Simulation summary

TlPb2Cl5 (P2_1/c) / r²SCAN and r²SCAN+rVV10 / high-frequency relative permittivity: 4.61 / ionic dielectric constant: 22.2 / optical index n: 2.15 / birefringence magnitude: 0.034 / normal-incidence reflectance below the band gap: 0.133 / electronic contribution to the polarizability: 28.3 Å³ per formula unit
X2-scandium oxyorthosilicate / HSE06 / high-frequency relative permittivity: 3.39 / optical index n: 1.84 / birefringence magnitude: 0.023 / normal-incidence reflectance below the band gap: 0.088 / electronic contribution to the polarizability: 9.93 Å³ per formula unit [observed: refractive index = 1.84 (monoclinic C2/c, single crystal, middle principal value)]